HSE06@PBE predicts that a 2D slab of ordered Cd0.5Zn0.5Cl2 (No. 12) (2-layer stack) has an ionization potential (IP) of 8.78 eV.
PBEsol gives a (100) slab of ordered MgS0.8Te0.2 (No. 119) (slab thickness = 4.1 Å) an ionization potential (IP) of 4.48 eV.
HSE06 gives a 2D slab of NiClBr (No. 160) (1 monolayer) (remark: doubtful) an ionization potential (IP) of 7.19 eV.
HSE06@PBE gives a (110) slab of sphalerite-type cadmium(II) selenide (slab thickness = 12.9 Å) an ionization potential (IP) of 6.22 eV. As measured, CdSe (wurtzite, P63mc) has an ionisation energy of 6.62 eV ((110) face, photothreshold).
r²SCAN predicts that the (0001) surface of Te (P3121) (6.0 Å film) has an ionization potential (IP) of 5.85 eV. Measurements on Te (P3121) find an ionisation energy of 4.9 eV (photoemission threshold).
LDA predicts that a (001) slab of SnOS (No. 198) (slab thickness = 11.5 Å) has an ionization potential (IP) of 6.44 eV.
HSE06@PBE gives a (010) film of InGaAlAs3 (about 10 Å thick ({100} on the underlying tetragonal axes)) an ionization potential (IP) of 5.33 eV.
LDA predicts that a (10-10) slab of wurtzite zinc monosulfide (slab thickness = 13.3 Å) has an ionization potential (IP) of 6.29 eV. In experiments on ZnS (phase not stated), the ionisation energy is 7.5 eV (photothreshold).
r²SCAN+D3(BJ) gives a (110) slab of γ-copper monochloride (slab thickness = 5.6 Å) an ionization potential (IP) of 5.49 eV.
r²SCAN predicts that a (100) slab of zirconium(IV) oxide (No. 29) (slab thickness = 7.9 Å) has an ionization potential (IP) of 7.60 eV.
optB88-vdW gives a sheet of WMoSe4 (Pmmn) (1 layer) an ionization potential (IP) of 5.37 eV.
WC gives the (100) surface of LaAlO3 (I4/mcm) (8.1 Å film) an ionization potential (IP) of 6.07 eV.
PBE+rVV10L predicts that a 2D slab of GaAsP2Se6 (No. 146) (1 monolayer) has an ionization potential (IP) of 5.20 eV.
r²SCAN+D3(BJ) predicts that a 2D slab of ordered GaTe0.5Se0.5 (No. 164) (2-layer stack) has an ionization potential (IP) of 5.61 eV.
PBE predicts that a (010) slab of BiCuTeSe (No. 26) (slab thickness = 8.7 Å) has an ionization potential (IP) of 4.65 eV.
PBEsol gives the (010) surface of LiCaN (Pnma) (7.3 Å film) an ionization potential (IP) of 3.05 eV.